Simulation summary

## InAl7N8 (space group Cm), scandium incorporated on the indium sublattice, an ordered alloy
r2SCAN results
Q_Bader(Sc), q = 0: 1.87 e

## PbZrO3 (space group Pbam), Sc on Zr's site
r2SCAN results
remark: this charge state isn't settled
Q_Bader(Sc), q = +1: 2.13 e
Q_Bader(Sc), q = -1: 2.11 e